Computed values

PBEsol run on RbTlIn2Se2 [P-1] (remark: doubtful: the cell and its end members may not have kept one structure) finished: E_mix (ref. RbInSe and TlInSe, both Cmcm) = -15.37 meV per atom